Th$_{2}$Co$_{2}$Au (Cmmm) by r2SCAN meta-GGA => unscreened plasma energy of free electrons 4.17 eV, least unscreened plasma energy over polarisations 3.12 eV, lowest plasmon 13.70 eV, plasmonic quality −ε1/ε2 at 633 nm 0.10, sunlight absorbed by an opaque piece 39 %, daylight through a 10 nm film 18 %
SrIrSb$_{2}$ (Immm) by r²SCAN+rVV10 => unscreened plasma energy of free electrons 3.29 eV, least unscreened plasma energy over polarisations 2.44 eV, lowest plasmon 15.34 eV, sunlight absorbed by an opaque piece 53 %, daylight through a 10 nm film 32 %, width of hyperbolic range 0.08 eV
Ca$_{2}$Rh$_{2}$In (Immm) by r2SCAN meta-GGA => unscreened plasma energy of free electrons 4.08 eV, least unscreened plasma energy over polarisations 3.33 eV, lowest plasmon 10.96 eV, plasmonic quality −ε1/ε2 at 633 nm 0.06, sunlight absorbed by an opaque piece 45 %, daylight through a 10 nm film 32 %
Hf$_{3}$Al$_{3}$N (Fd$\bar{3}$m) by r2SCAN meta-GGA => unscreened plasma energy of free electrons 2.64 eV, lowest plasmon 17.48 eV, sunlight absorbed by an opaque piece 45 %, daylight through a 10 nm film 27 %, mean interband ε2 from 800 to 2500 nm 41